Crystal; Space group; System; Method; Remark; Result
Ca3ZnAl3Sn2; P31m; Ge substituting for Sn, 1 in 12; HSE06; -; substitution energy -0.12 eV
CuMnBiSe₃; P2₁/m, no. 11; (100) facet, 15.1-Å-thick slab; r2SCAN; not the ground state; surface energy 0.19 J/m²
MoIr₂Co; Cmcm, no. 63; substitutional nickel impurity at the cobalt site, 1 of 8 replaced; r2SCAN; -; density of states within about 0.4 eV of the Fermi level 0.829 states/eV per atom
HfZrO; P3m1, no. 156; -; SevenNet-0 (machine-learned potential); -; "shear modulus (Hill average) 54.00 GPa; Young's modulus (Hill average) 151.1 GPa; elastic constant C11 376.2 GPa; elastic constant C12 244.5 GPa; elastic constant C13 159.4 GPa; elastic constant C33 380.8 GPa"
La₃Cu₂Al₃; P2₁/m, no. 11; substitutional lead impurity at the aluminum site (9-fold site), 1 of 12 replaced; LDA; -; density of states within about 0.4 eV of the Fermi level 0.795 states/eV per atom
Ag₁₂Zn₃Sn; P4/mmm, no. 123; neutral argon interstitial defect, 32-atom simulation cell; r2SCAN; -; largest shift of a host atom 1.250 Å
Sc5RhIn4; P4/mmm; (101) surface, 12.5 Å film; LDA; doubtful: it includes the strain energy of another functional's geometry; surface energy 1.64 J/m²
CaPt₂; P6₃/mmc, no. 194; neutral boron interstitial defect, supercell size: 36 atoms, chemical potential limit: Pt-rich; r2SCAN; -; formation energy 0.93 eV
FrGaP; Immm, no. 71; -; PET-MAD-S 1.6 (machine-learned potential); -; lowest optical phonon at the zone centre (negative if imaginary) 31.97 cm⁻¹
CaY₂AlO; P4/mmm, no. 123; -; optB88-vdW; -; density of states within about 0.4 eV of the Fermi level 0.449 states/eV per atom
Ba3Ag5; -; (110) film, about 9 Å thick, with La for the outermost Ba; HSE06; -; work function 2.88 eV
C15 TiCr₂; -; substitutional vanadium impurity at the chromium site, 1 of 16 replaced; r2SCAN; -; substitution energy -0.15 eV